Simulation summary

HBr adsorbed on a free monolayer of MoS2, with one top S in 16 missing, coverage 0.72 per nm², intact | ωB97M-V//r2SCAN+rVV10 (remark: not checked against measurements) | Ead (negative values indicate attraction to the surface): -0.33 eV
amorphous HfO2 and amorphous SiO2 between TiN(001) electrodes with 1.7 more O per nm², O atom (bonded to 3 Hf at 2.06 to 2.15 Å; 3.6 Å from the defect's centre; 4.5 Å into the amorphous HfO2 from the electrode's outer plane) at Ti on Hf's site (2.1 Å into the amorphous HfO2 from the electrode's outer plane) in a stack | LAK ΔSCF on r2SCAN geometries (remark: atoms' shifts narrowly missed their lab check; one small model of the interface; includes a wider rearrangement of the stack; the shift's zero is unsure by a few tenths of an eV) | shift in the oxygen 1s core-electron binding energy from its mean between 3 and 5.5 Å from the metal in defect-free amorphous HfO2: -0.19 eV
perovskite SrHfO3 with 1 Y for Hf and 1 Ta for Hf in 8 formula units, lowest arrangement found, stress-free, space group P-1, pseudocubic axes a ≤ b ≤ c | PBEsol on r2SCAN+rVV10 geometries (remark: not checked against measurements) | mean Born dynamical charge of oxygen in the a direction: -2.73 e | mean Born effective charge Z*bb of O: -2.73 e | avg. O Born effective charge (BEC, cc component): -2.74 e
amorphous Al2O3 on amorphous InGaZnO4, Zn atom (bonded to 3 O at 1.89 to 2.07 Å and 1 F at 2.09 Å; bonded to the added F; 1.8 Å into the amorphous InGaZnO4 from the interface) at an O vacancy with added F (charge +1; 2.3 Å into the amorphous InGaZnO4 from the interface) in a stack | PBEsol ΔSCF on HSE06 geometries (remark: atoms' shifts narrowly missed their lab check; one small model of the interface) | Zn 2p core-level shift relative to the same atom in the defect-free structure: 0.56 eV | Zn 2p initial-state shift referenced to the same atom without the defect: 0.44 eV | final-state (screening) contribution to the Zn 2p binding energy shift relative to the same atom in the defect-free structure: 0.12 eV
the reaction SiCl* → Cl* + Si* on Si-terminated tetragonal MoSi2(112) precovered with 4.8 Si per nm², 1.24 nm² cell | RPBE//rev-vdW-DF2 (remark: the barrier may be far too high, as the path may not begin at the reactant's lowest pose; the surface itself rearranges; a lower path, on which other bonds change too, may exist) | activation energy (Ea) relative to the adsorbed reactant state: 1.19 eV
an isolated pair of neutral Ru and Au atoms, lowest electronic state found, head-on collision, by centre-of-mass energy | scalar-relativistic PBE0 (remark: not checked against measurements) | minimum approach distance at an energy of 1 eV: 1.987 Å | minimum approach distance at an energy of 3 eV: 1.891 Å | minimum approach distance at an energy of 10 eV: 1.702 Å | minimum approach distance at an energy of 30 eV: 1.473 Å | minimum approach distance at an energy of 100 eV: 1.206 Å | minimum approach distance at an energy of 300 eV: 0.971 Å
fourth transition state in the aqueous cleavage of the Si-N bond of Si(OH)3-NH2 (a cluster model of silicon nitride) by OH⁻, 3 further explicit waters, etchant at 1 mol/L, associative path; at this point: Si-N breaks | B3LYP-D4/C-PCM | interatomic distance r(Si-N) for the bond to the departing group: 2.472 Å | absolute value of the imaginary frequency: 160 cm⁻¹
ZrO2 (polar orthorhombic, Pca2_1) co-doped with Al on 3.12% and Sc on 3.12% of cation sites, with charge-compensating vacancies on 1.56% of the O sublattice, zero external stress, random alloy modelled by one Zr30AlScO63 SQS | r2SCAN (remark: not checked against measurements) | average high-frequency dielectric constant ε∞: 4.96